bare (110)-oriented tungsten surface, surface W atom (bonded to 10 W, and to 2 C of the adsorbate; 0.1 Å above the adsorbate-free surface's top heavy atom; one of 3 alike) beside the adsorbed product of the step aniline → NHPh* + H* (aniline dissociates at a bond to H), coverage 0.88 × 10¹⁴ cm⁻² / r2SCAN ΔSCF on r2SCAN+rVV10 geometries (remark: its lab check passed, but had no case like this; the product may have lower forms) / binding energy E<sub>b</sub> of the tungsten 4f7/2 level with respect to the Fermi energy after calibration to one experimental line 31.17 eV / tungsten 4f7/2 core-electron binding energy shift (ΔCEBE) from the same level in the substrate -0.22 eV / W 4f7/2 core-level shift excluding final-state screening, relative to the same line of the substrate -0.11 eV / final-state (screening) contribution to the W 4f7/2 binding energy shift from the substrate line -0.11 eV